Calculated properties

## ZrPt3SeS7, two-dimensional (2D) nanosheet
DFT-PBE results
remark: doubtful: the cell and its end members may not have kept one structure
alloy formation energy referenced to the corresponding Pt4SeS7 and Zr4SeS7 sheets: 60.48 meV atom⁻¹